We ran DD-r2SCAN on O_i in cubic Y2O3 (M_tot = 0 μ_B at q = +2, M_tot = 1 μ_B at q = +1) (remark: one vibration describes it poorly; such values missed their lab check) and found that its effective phonon energy (charge +2, along the +2/+1 configuration coordinate) is 62 meV, its Huang Rhys factor (charge +1, from the geometry of charge +2) is 95 and its effective phonon energy (charge +1, along the +2/+1 configuration coordinate) is 48 meV.
When Mn on Al's site in RhAl [Pm-3m] (rich limits set by the pure elements or spontaneous vacancies, ignoring other compounds) is calculated with PBEsol on r2SCAN geometries (remark: not checked against measurements), the solution energy (Rh-rich, Mn from bulk Mn) is -0.60 eV and the solution energy (Al-rich, Mn from bulk Mn) is 1.33 eV.
We ran HISS on Al_C in 4H-SiC (C(k) site, total magnetization 1 μ_B (q = +4) and 2 μ_B (q = +3)) (remark: it has rearranged away from the named sites; the spin is unsure; one vibration describes it poorly; an unsure charge correction; such barriers missed their lab check, and real ones can be far lower) and found that its Marcus capture barrier (electron capture at charge +4) is 0.87 eV, its classical capture barrier from the configuration-coordinate curves (hole capture at charge +3) is 0.14 eV and its Marcus capture barrier (hole capture at charge +3) is 0.03 eV.
When a surface Ti atom (bonded to 5 O, and to F of the adsorbate; 1.2 Å below the adsorbate-free surface's top heavy atom; one of 2 alike) beside reacted MoF6 (split into F4MoO (with O from the slab, on O and Ti) and 2 × F (on Ti)) on bare rutile-phase TiO2 (110) substrate (adsorbed at a surface density of 0.87 × 10¹⁴ per cm²) is calculated with r2SCAN ΔSCF on r2SCAN+rVV10 geometries (remark: its lab check passed, but had no case like this; other products may be lower; less sure for a transition metal in a compound), the core-level Ti 2p3/2 binding-energy shift (relative to the substrate's own line) is -0.05 eV, the initial-state part of the Ti 2p3/2 shift (relative to the substrate's own line) is -0.30 eV and the final-state (screening) part of the Ti 2p3/2 shift (relative to the substrate's own line) is 0.25 eV.
We ran rev-vdW-DF2//r2SCAN+rVV10 on the reaction H2(g) + C2H5* → H* + C2H6(g) (exchange with a surface group; the molecule's H atom bonds to the surface group's C atom, and the rest of the molecule stays on the surface) at a surface Ga atom on otherwise bare GaN(11-20) (H bonded to a neighbouring N, A = 1.14 nm² per cell) (remark: not checked against measurements) and found that its adsorption energy before reaction (negative if bound) is -0.12 eV, its reaction energy (from the separated reactants to the separated products) is 0.25 eV, its reaction energy (from the separated reactants to the separated products, at the best site found) is -0.26 eV and its reaction energy (from the separated reactants to the adsorbed products, before desorption) is -0.07 eV.
When an O atom (in C3H9OSi; bonded to Si, and to Hf of the surface) of reacted SiMe3(OH) (split into C3H9OSi (on Hf) and H (on O)) on bare monoclinic HfO2(-111) (coverage 0.76 per nm²) is calculated with r2SCAN ΔSCF on r2SCAN+rVV10 geometries (remark: not checked against measurements; other products may be lower), the core-level O 1s binding-energy shift (relative to O bonded to H and Si in gaseous SiMe3(OH)) is -2.90 eV, the initial-state part of the O 1s shift (relative to O bonded to H and Si in gaseous SiMe3(OH)) is -0.41 eV and the final-state (screening) part of the O 1s shift (relative to O bonded to H and Si in gaseous SiMe3(OH)) is -2.49 eV.
We ran LAK on r2SCAN geometries on an O atom (bonded to 3 Ga; 2.78 Å from the defect) at interstitial H (charge -1; as a hydroxyl; nearest metals Ga at 2.4 Å, Ga at 2.5 Å, Ga at 2.5 Å, Ga at 2.7 Å and Ga at 2.9 Å) in amorphous Ga-Zn oxide (Ga:Zn = 5:1) (remark: such values missed their lab check; a learned potential made the glass; metals trap two of the electrons; includes a lasting rearrangement of the glass) and found that its quadrupole coupling C_Q of ¹⁷O is 5.31 MHz.
When an N atom (in CH3N; bonded to C, and to 3 W of the surface) of the adsorbed product of the step NMe2* → NMe* + CH3* (earlier: NMe2 is adsorbed alone) on adsorbate-free W (110) facet (adsorbed at a surface density of 0.88 × 10¹⁴ per cm²) is calculated with PBEsol ΔSCF on r2SCAN+rVV10 geometries (remark: not checked against measurements; the product may have lower forms), the core-level N 1s binding-energy shift (relative to N bonded to H and 2 C in gaseous HNMe2, after adding the adsorbate-free surface's work function) is -2.28 eV.